First-principles data

Within PBEsol, Si: the Si(001) surface with 4 O and 1 H added, structure 9b4cf2 is found to have an E − E_initial of -0.09 eV.

HfO2: monoclinic HfO2 with 1 F and 2 H added, in charge state +1, structure d5f4a6 was studied in PBEsol, where its E − E_initial equals -0.80 eV.

Within PBEsol, Al2O3: α-Al2O3 with 3 H added, in charge state +1, structure b10630 is found to have an E − E_initial of 1.05 eV.